[HISS] C DB backed by three Si atoms near the interface of SiO2 with the polar faces of 4H-SiC, interface model 3, 1.0 Å into the 4H-SiC from interface 2, the C face, (000-1), of 4H-SiC against SiO2 (remark: one site in one model; one charge is only metastable; the same calculation in HSE06 failed its lab check): ε(+1/0) − E_VBM, 4H-SiC = -0.08 eV